Q: What does optB88-vdW//rev-vdW-DF2 give for the reaction step from MoO2F2* and AlH2* to AlH2F* and MoO2F* on the Mo(110) facet (remark: the same calculation in rev-vdW-DF2 missed its lab check; a lower path, on which other bonds change too, may exist)?
A: The activation barrier from the separately adsorbed reactants is 0.48 eV.

Q: What does RPBE//rev-vdW-DF2 give for the surface step CH3C(CH)CHC(CH2)CH3* + O* → CH3C(CH)CHC(CH)CH3* + OH* on the (10-15) face of ruthenium?
A: The activation barrier from the separately adsorbed reactants is 1.49 eV.